First-principles data

Compound, Case, Method, Remark, Result
"H transfer to the surface, BH2OC(CH3)(CHC(CH3)(O))* → BHOC(CH3)(CHC(CH3)(O))* + H*, on Mo(111)", -, harmonic transition-state theory on RPBE//rev-vdW-DF2, "a lower, chelated state may have been missed", log₁₀ of the forward rate constant k_f (s⁻¹) at 200 °C 13.0; log₁₀ of the forward rate constant k_f (s⁻¹) at 300 °C 13.1; log₁₀ of the forward rate constant k_f (s⁻¹) at 400 °C 13.1
the reaction AlCl3* → AlCl2* + Cl* on Al/Ni-terminated NiAl(110) precovered with 8.5 CO per nm², 0.94 nm² cell, harmonic transition-state theory on optB88-vdW//rev-vdW-DF2, "the same calculation in rev-vdW-DF2 missed its lab check on clean surfaces' barriers; the barrier may be too high, as the path starts above the reactants' lowest state; the saddle has no imaginary mode on a rigid slab; may be too fast, as any rise to the separated fragments isn't counted", log₁₀ of the forward rate constant k_f (s⁻¹) at 200 °C 7.4; log₁₀ of the forward rate constant k_f (s⁻¹) at 300 °C 8.2; log₁₀ of the forward rate constant k_f (s⁻¹) at 400 °C 8.8
CHNH* → HCN* + H* on Pt(111), -, harmonic transition-state theory on rev-vdW-DF2, this method missed its lab check on barriers, "log₁₀ of the forward rate constant k_f (s⁻¹) at 200 °C 1.3; log₁₀ of the forward rate constant k_f (s⁻¹) at 300 °C 3.4; log₁₀ of the forward rate constant k_f (s⁻¹) at 400 °C 4.9; log10 of the reverse rate coefficient in s⁻¹ per surface site at 300 °C, for unit coverages of the reacting species 5.9"
the reaction CH3OH* → CH2OH* + H* on Rh(211) precovered with 1.7 (Cp) per nm², 1.78 nm² cell, harmonic transition-state theory on optB88-vdW//rev-vdW-DF2, the same calculation in rev-vdW-DF2 missed its lab check on clean surfaces' barriers; the search may have missed a lower arrangement of the layer, "log₁₀ of the forward rate constant k_f (s⁻¹) at 200 °C 7.0; log₁₀ of the forward rate constant k_f (s⁻¹) at 300 °C 7.8; log₁₀ of the forward rate constant k_f (s⁻¹) at 400 °C 8.5; log10 of the reverse rate coefficient in s⁻¹ per surface site at 300 °C, for unit coverages of the reacting species 4.6"
decomposition of adsorbed (CH3)3CNH2 to adsorbed CH3C(CH3)CH3 and adsorbed NH2 on Hf/N-terminated HfN(100), -, harmonic transition-state theory on optB88-vdW//rev-vdW-DF2, the same calculation in rev-vdW-DF2 missed its lab check on barriers, "log₁₀ of the forward rate constant k_f (s⁻¹) at 200 °C 1.9; log₁₀ of the forward rate constant k_f (s⁻¹) at 300 °C 3.9; log₁₀ of the forward rate constant k_f (s⁻¹) at 400 °C 5.4; log10 of the reverse rate coefficient in s⁻¹ per surface site at 300 °C, for unit coverages of the reacting species -5.1; log10 of the reaction probability per gas-surface collision at 300 °C -1.3"
bond-breaking step that turns adsorbed CH2N into adsorbed CH2 plus nitrogen adatom on Si/Ti-terminated Ti5Si3(0001), -, harmonic transition-state theory on RPBE//rev-vdW-DF2, the program warned about an electronic state, log₁₀ of the forward rate constant k_f (s⁻¹) at 200 °C 1.4; log₁₀ of the forward rate constant k_f (s⁻¹) at 300 °C 3.5; log₁₀ of the forward rate constant k_f (s⁻¹) at 400 °C 4.9
SiCl2I* → SiCl2* + I* on Si-terminated HfSi(210) (b < c < a), -, harmonic transition-state theory on rev-vdW-DF2, this method missed its lab check on barriers, "log₁₀ of the forward rate constant k_f (s⁻¹) at 200 °C 11.6; log₁₀ of the forward rate constant k_f (s⁻¹) at 300 °C 11.8; log₁₀ of the forward rate constant k_f (s⁻¹) at 400 °C 11.9; log10 of the reverse rate coefficient in s⁻¹ per surface site at 300 °C, for unit coverages of the reacting species 9.8"
the reaction iPr-amd* → CH3CH(CH3)NCCH3* + CH3CH(CH3)N* on Al-terminated Ni2Al3(10-11), "iPr-amd: N,N'-diisopropylacetamidinate", harmonic transition-state theory on optB88-vdW//rev-vdW-DF2, the same calculation in rev-vdW-DF2 missed its lab check on barriers, "log₁₀ of the forward rate constant k_f (s⁻¹) at 200 °C 8.2; log₁₀ of the forward rate constant k_f (s⁻¹) at 300 °C 8.9; log₁₀ of the forward rate constant k_f (s⁻¹) at 400 °C 9.4; log10 of the reverse rate coefficient in s⁻¹ per surface site at 300 °C, for unit coverages of the reacting species 0.3"
I abstraction from adsorbed SiI2OC(CH3)(CHC(CH3)(O)) to give adsorbed SiIOC(CH3)(CHC(CH3)(O)) and adsorbed I on the Ni/Si-terminated NiSi(010) surface (axes b < a < c), -, harmonic transition-state theory on r2SCAN+rVV10//rev-vdW-DF2, "the same calculation in rev-vdW-DF2 missed its lab check on barriers; the barrier may be too low, as DFT didn't follow the whole path", "log₁₀ of the forward rate constant k_f (s⁻¹) at 200 °C 10.0; log₁₀ of the forward rate constant k_f (s⁻¹) at 300 °C 10.4; log₁₀ of the forward rate constant k_f (s⁻¹) at 400 °C 10.7; log10 of the reverse rate coefficient in s⁻¹ per surface site at 300 °C, for unit coverages of the reacting species 2.4"
*MoO2I → *MoOI + *O on Mo5Si3(110) (Si-terminated), -, harmonic transition-state theory on rev-vdW-DF2, this method missed its lab check on barriers; the saddle has no imaginary mode on a rigid slab, "log₁₀ of the forward rate constant k_f (s⁻¹) at 200 °C 8.4; log₁₀ of the forward rate constant k_f (s⁻¹) at 300 °C 9.3; log₁₀ of the forward rate constant k_f (s⁻¹) at 400 °C 9.9; log10 of the reverse rate coefficient in s⁻¹ per surface site at 300 °C, for unit coverages of the reacting species 5.4"
reaction Al(CH3)2Cl* → Al(CH3)2* + Cl* on Al-terminated θ-CuAl2(001) precovered with 2.2 hfac per nm², "1.83 nm² cell, hfac: hexafluoroacetylacetonate", harmonic transition-state theory on rev-vdW-DF2, "this method missed its lab check on clean surfaces' barriers; the layer rearranges into a lower form than its reference; the layer has a lower arrangement that the search missed; the surface itself rearranges; counts from the reactant's rearranged layer; the top may be too high, as its layer is in a higher form than the reactant's; the search may have missed a lower arrangement of the layer; may be too fast, as any rise to the separated fragments isn't counted", log₁₀ of the forward rate constant k_f (s⁻¹) at 200 °C 7.2; log₁₀ of the forward rate constant k_f (s⁻¹) at 300 °C 8.2; log₁₀ of the forward rate constant k_f (s⁻¹) at 400 °C 8.9
reaction Ir(C2H4)2(acac)* → Ir(C2H4)2* + acac* on Ir(211) precovered with 7.7 NH per nm², "1.82 nm² cell, acac: acetylacetonate", harmonic transition-state theory on RPBE//rev-vdW-DF2, "the barrier may be far too high, as the path may not begin at the reactant's lowest pose; DFT didn't follow the whole path; may be too fast, as any rise to the separated fragments isn't counted; the reactant is unbound in this method, so this means little", log₁₀ of the forward rate constant k_f (s⁻¹) at 200 °C -13.2; log₁₀ of the forward rate constant k_f (s⁻¹) at 300 °C -9.0; log₁₀ of the forward rate constant k_f (s⁻¹) at 400 °C -6.0
Ru(dmbd)(CO)3(ads) → Ru(CO)3(ads) + dmbd(ads) on Ru(10-15), "dmbd: 2,3-dimethylbutadiene", harmonic transition-state theory on RPBE//rev-vdW-DF2, it probably has a faster way to split; DFT didn't follow the whole path, "log₁₀ of the forward rate constant k_f (s⁻¹) at 200 °C 7.5; log₁₀ of the forward rate constant k_f (s⁻¹) at 300 °C 8.6; log₁₀ of the forward rate constant k_f (s⁻¹) at 400 °C 9.3; log10 of the reverse rate coefficient in s⁻¹ per surface site at 300 °C, for unit coverages of the reacting species -4.9; log10 of the reaction probability per gas-surface collision at 300 °C 0.0"
reaction cyclo[CH2CH2CH2CHCH]* → cyclo[CH2CH2CHCHCH]* + H* on Mo/N-terminated β-Mo2N(001), -, harmonic transition-state theory on r2SCAN+rVV10//rev-vdW-DF2, the same calculation in rev-vdW-DF2 missed its lab check on barriers, "log₁₀ of the forward rate constant k_f (s⁻¹) at 200 °C 10.3; log₁₀ of the forward rate constant k_f (s⁻¹) at 300 °C 10.7; log₁₀ of the forward rate constant k_f (s⁻¹) at 400 °C 11.0; log10 of the reverse rate coefficient in s⁻¹ per surface site at 300 °C, for unit coverages of the reacting species 5.8; log10 of the reaction probability per gas-surface collision at 300 °C 0.0"
reaction Si2Cl6* → SiCl2SiCl3* + Cl* on Si-terminated Mo3Si(110) precovered with 3.0 PF3 per nm², supercell area of 1.35 nm², harmonic transition-state theory on optB88-vdW//rev-vdW-DF2, "the same calculation in rev-vdW-DF2 missed its lab check on clean surfaces' barriers; the layer rearranges into a higher form than its reference, and a lower one may exist; may be too fast, as any rise to the separated fragments isn't counted", log₁₀ of the forward rate constant k_f (s⁻¹) at 200 °C 7.2; log₁₀ of the forward rate constant k_f (s⁻¹) at 300 °C 8.0; log₁₀ of the forward rate constant k_f (s⁻¹) at 400 °C 8.5
dissociation of Ta(CH3)3Cl2* into Ta(CH3)3Cl* and Cl* on the Si-terminated TaSi2(10-12) surface precovered with 11.8 Si atoms/nm², supercell area of 1.53 nm², harmonic transition-state theory on optB88-vdW//rev-vdW-DF2, "the same calculation in rev-vdW-DF2 missed its lab check on clean surfaces' barriers; no saddle, as the path falls straight to the products; may be too fast, as any rise to the separated fragments isn't counted", log₁₀ of the forward rate constant k_f (s⁻¹) at 200 °C 12.9; log₁₀ of the forward rate constant k_f (s⁻¹) at 300 °C 12.9; log₁₀ of the forward rate constant k_f (s⁻¹) at 400 °C 12.8; log10 of the reaction probability per gas-surface collision at 300 °C 0.0
H loss from CoH(PF3)4* to give Co(PF3)4* and H* on the Si-terminated (111) facet of CoSi2 already carrying 5.4 Cl adatoms per nm², supercell area of 1.49 nm², harmonic transition-state theory on r2SCAN+rVV10//rev-vdW-DF2, "the same calculation in rev-vdW-DF2 missed its lab check on clean surfaces' barriers; only an estimate, as no saddle converged; may be too fast, as any rise to the separated fragments isn't counted", "log₁₀ of the forward rate constant k_f (s⁻¹) at 200 °C 1.8; log₁₀ of the forward rate constant k_f (s⁻¹) at 300 °C 3.7; log₁₀ of the forward rate constant k_f (s⁻¹) at 400 °C 5.0; log10(s_r) at 300 °C, with s_r the reactive sticking coefficient without blocking by the layer -7.0"
the reaction Ti(cyclo[CCHCHCHCH])Cl3* → TiCl3* + cyclo[CCHCHCHCH]* on Si/Ti-terminated C54-TiSi2(131) (axes a < b < c), -, harmonic transition-state theory on r2SCAN+rVV10//rev-vdW-DF2, "the same calculation in rev-vdW-DF2 missed its lab check on barriers; an adsorbate's ring lies on the surface, and has nearly left its metal; close to its periodic image, so may depend on the cell's size; the saddle has no imaginary mode on a rigid slab; the barrier may be too low, as DFT didn't follow the whole path; the saddle is mainly another motion than the bond's breaking", log₁₀ of the forward rate constant k_f (s⁻¹) at 200 °C -0.3; log₁₀ of the forward rate constant k_f (s⁻¹) at 300 °C 2.0; log₁₀ of the forward rate constant k_f (s⁻¹) at 400 °C 3.6
dissociation of adsorbed H2 into 2 adsorbed H on Si-terminated tetragonal WSi2(112) precovered with F at 7.2 atoms/nm², supercell area of 1.24 nm², harmonic transition-state theory on optB88-vdW//rev-vdW-DF2, the same calculation in rev-vdW-DF2 missed its lab check on clean surfaces' barriers; the surface itself rearranges; may include a further rebuilding of the surface, "log₁₀ of the forward rate constant k_f (s⁻¹) at 200 °C -0.9; log₁₀ of the forward rate constant k_f (s⁻¹) at 300 °C 1.0; log₁₀ of the forward rate constant k_f (s⁻¹) at 400 °C 2.3; log10 of the reverse rate coefficient in s⁻¹ per surface site at 300 °C, for unit coverages of the reacting species -0.1; log10(s_r) at 300 °C, with s_r the reactive sticking coefficient without blocking by the layer -10.7"
H2O* + Br* → HBr* + OH* step on the (110) facet of tetragonal-phase MoSi2 with Mo/Si termination, -, harmonic transition-state theory on rev-vdW-DF2, this method missed its lab check on barriers, "log10(k_f/s⁻¹) at 200 °C, per site at unit coverages 3.7; log10(k_f/s⁻¹) at 300 °C, per site at unit coverages 5.1; log10(k_f/s⁻¹) at 400 °C, per site at unit coverages 6.1; log10 of the reverse rate coefficient in s⁻¹ per surface site at 300 °C, for unit coverages of the reacting species 12.7"
the reaction Al(CH3)2Cl* → Al(CH3)Cl* + CH3* on Al/Sc-terminated Al3Sc(111) precovered with 16.4 Al per nm², 1.16 nm² cell, harmonic transition-state theory on rev-vdW-DF2, "this method missed its lab check on clean surfaces' barriers; the surface itself rearranges; an adsorbed state may be short-lived; the saddle has no imaginary mode on a rigid slab; may be too fast, as any rise to the separated fragments isn't counted", log₁₀ of the forward rate constant k_f (s⁻¹) at 200 °C 9.8; log₁₀ of the forward rate constant k_f (s⁻¹) at 300 °C 10.2; log₁₀ of the forward rate constant k_f (s⁻¹) at 400 °C 10.4
decomposition of adsorbed CHCO to adsorbed CH and adsorbed CO on Al/Ru-terminated RuAl(110), -, harmonic transition-state theory on r2SCAN+rVV10//rev-vdW-DF2, the same calculation in rev-vdW-DF2 missed its lab check on barriers; the slab's lower magnetic state isn't used, "log₁₀ of the forward rate constant k_f (s⁻¹) at 200 °C 8.9; log₁₀ of the forward rate constant k_f (s⁻¹) at 300 °C 9.7; log₁₀ of the forward rate constant k_f (s⁻¹) at 400 °C 10.3; log10 of the reverse rate coefficient in s⁻¹ per surface site at 300 °C, for unit coverages of the reacting species -3.4"
the reaction Zr(CH3C(CH2)CH3)CpCl2* → ZrCpCl2* + CH3C(CH2)CH3* on Al-terminated D023-ZrAl3(110), -, harmonic transition-state theory on optB88-vdW//rev-vdW-DF2, the same calculation in rev-vdW-DF2 missed its lab check on barriers; a bond is so stretched that an adsorbate may be little more than its pieces, log₁₀ of the forward rate constant k_f (s⁻¹) at 200 °C 10.3; log₁₀ of the forward rate constant k_f (s⁻¹) at 300 °C 10.8; log₁₀ of the forward rate constant k_f (s⁻¹) at 400 °C 11.1
reaction AlH(CH3)2* → Al(CH3)2* + H* on Al-terminated Al3Ta(110) precovered with 3.6 N(CH3)2 per nm², supercell area of 1.4 nm², harmonic transition-state theory on RPBE//rev-vdW-DF2, "the reactant is unbound in this method, so this means little", log₁₀ of the forward rate constant k_f (s⁻¹) at 200 °C 8.8; log₁₀ of the forward rate constant k_f (s⁻¹) at 300 °C 9.6; log₁₀ of the forward rate constant k_f (s⁻¹) at 400 °C 10.2
reaction Rh(CH2CHCH2)(CO)2* → Rh(CH2CCH2)(CO)2* + H* on Si-terminated MnP-type RhSi(011) (axes b < a < c) precovered with 7.6 CH3 per nm², supercell area of 1.58 nm², harmonic transition-state theory on RPBE//rev-vdW-DF2, "the layer rearranges into a higher form than its reference, and a lower one may exist; the barrier may be far too high, as the path may not begin at the reactant's lowest pose; the search may have missed a lower arrangement of the layer; the barrier may be too low, as DFT didn't follow the whole path; may be too fast, as any rise to the separated fragments isn't counted; the reactant is unbound in this method, so this means little", log₁₀ of the forward rate constant k_f (s⁻¹) at 200 °C -0.7; log₁₀ of the forward rate constant k_f (s⁻¹) at 300 °C 2.0; log₁₀ of the forward rate constant k_f (s⁻¹) at 400 °C 3.9
the reaction CH4* → CH3* + H* on Al/Co-terminated CoAl(110) precovered with 6.6 Al(CH3) per nm², 0.91 nm² cell, harmonic transition-state theory on RPBE//rev-vdW-DF2, "the barrier may be too high, as the path starts above the reactants' lowest state", "log₁₀ of the forward rate constant k_f (s⁻¹) at 200 °C -10.9; log₁₀ of the forward rate constant k_f (s⁻¹) at 300 °C -7.2; log₁₀ of the forward rate constant k_f (s⁻¹) at 400 °C -4.7; log10(s_r) at 300 °C, with s_r the reactive sticking coefficient without blocking by the layer -20.2"
surface reaction SiH3N(CH3)2* → SiH2N(CH3)2* + H* over CoSi(100) (Co/Si termination) at a Me-amd coverage of 3.2 per nm², "1.56 nm² cell, Me-amd: N,N'-dimethylacetamidinate", harmonic transition-state theory on RPBE//rev-vdW-DF2, "it may split as it lands; the layer has a lower arrangement that the search missed; may be too fast, as any rise to the separated fragments isn't counted; the reactant is unbound in this method, so this means little", log₁₀ of the forward rate constant k_f (s⁻¹) at 200 °C 10.7; log₁₀ of the forward rate constant k_f (s⁻¹) at 300 °C 11.1; log₁₀ of the forward rate constant k_f (s⁻¹) at 400 °C 11.5
AlH2(C5H5)* → AlH2* + C5H5* over Al/Rh-terminated RhAl(110), -, harmonic transition-state theory on r2SCAN+rVV10//rev-vdW-DF2, "the same calculation in rev-vdW-DF2 missed its lab check on barriers; an adsorbate's ring lies on the surface, and has nearly left its metal", log₁₀ of the forward rate constant k_f (s⁻¹) at 200 °C 8.9; log₁₀ of the forward rate constant k_f (s⁻¹) at 300 °C 9.8; log₁₀ of the forward rate constant k_f (s⁻¹) at 400 °C 10.4
decomposition of surface-bound ZrF2 to surface-bound ZrF and F on Si-terminated ZrSi2(021) (c < a < b), -, harmonic transition-state theory on r2SCAN+rVV10//rev-vdW-DF2, the same calculation in rev-vdW-DF2 missed its lab check on barriers, "log₁₀ of the forward rate constant k_f (s⁻¹) at 200 °C 3.3; log₁₀ of the forward rate constant k_f (s⁻¹) at 300 °C 5.0; log₁₀ of the forward rate constant k_f (s⁻¹) at 400 °C 6.1; log10 of the reverse rate coefficient in s⁻¹ per surface site at 300 °C, for unit coverages of the reacting species 7.0"
"Pt(CH3)2(CO)2* → Pt(CH2)(CH3)(CO)2* + H* step on PtSi(011) with Si termination, axes b < a < c, and 5.7 Cl per nm² preadsorbed", supercell area of 1.58 nm², harmonic transition-state theory on optB88-vdW//rev-vdW-DF2, "the same calculation in rev-vdW-DF2 missed its lab check on clean surfaces' barriers; the surface itself rearranges; may be too fast, as any rise to the separated fragments isn't counted", "log₁₀ of the forward rate constant k_f (s⁻¹) at 200 °C -4.6; log₁₀ of the forward rate constant k_f (s⁻¹) at 300 °C -1.8; log₁₀ of the forward rate constant k_f (s⁻¹) at 400 °C 0.2; log10(s_r) at 300 °C, with s_r the reactive sticking coefficient without blocking by the layer -14.5"
reaction Ta(N(CH3)2)5* → Ta(N(CH3)2)4* + N(CH3)2* on N-terminated ε-TaN(10-11), -, harmonic transition-state theory on optB88-vdW//rev-vdW-DF2, the same calculation in rev-vdW-DF2 missed its lab check on barriers, "log₁₀ of the forward rate constant k_f (s⁻¹) at 200 °C 11.7; log₁₀ of the forward rate constant k_f (s⁻¹) at 300 °C 12.0; log₁₀ of the forward rate constant k_f (s⁻¹) at 400 °C 12.2; log10 of the reverse rate coefficient in s⁻¹ per surface site at 300 °C, for unit coverages of the reacting species -11.1"
reaction AlI3* → AlI2* + I* on Al-terminated Al3Ti(110) precovered with 3.6 CH3CH(CH3)O per nm², supercell area of 1.4 nm², harmonic transition-state theory on r2SCAN+rVV10//rev-vdW-DF2, "the same calculation in rev-vdW-DF2 missed its lab check on clean surfaces' barriers; the layer rearranges into a higher form than its reference, and a lower one may exist; an adsorbed state may be short-lived; it may split as it lands; the saddle has no imaginary mode on a rigid slab; may be too fast, as any rise to the separated fragments isn't counted", log₁₀ of the forward rate constant k_f (s⁻¹) at 200 °C 11.9; log₁₀ of the forward rate constant k_f (s⁻¹) at 300 °C 11.8; log₁₀ of the forward rate constant k_f (s⁻¹) at 400 °C 11.8